[r2SCAN+rVV10] RbY5Se8 (C2/m): formation energy = -2.1 eV per atom
[r2SCAN+U+rVV10] cubic Li4MoBr6F (F-43m, #216): field gradient's asymmetry (Br) = 0.90, quadrupole coupling size (Br) = 167 MHz, highest NQR line (Br) = 94.1 MHz, field gradient Vzz (F) = 0.00 ×10²¹ V/m²
[r2SCAN+U] monoclinic MoP2O7 (C2, #5): largest spin moment within a sphere = 1.13 μB
[r2SCAN+rVV10] monoclinic C4H8Br2CdN8 (P21/c, #14): distance to the next valence band = 0.00 eV